Simulation summary

MgLiSi in P-62m
functional: r2SCAN
net magnetization: 0.0 μ_B/atom

CuK₅Sb₂ in P6₃/mmc
functional: r2SCAN+rVV10
net magnetization: 0.0 μ_B/atom

Na2PdO2 in Immm
functional: r2SCAN
net magnetization: 0.0 μ_B/atom

Os₃RuLa₂ in R-3m
functional: PBEsol
net magnetization: 0.0 μ_B/atom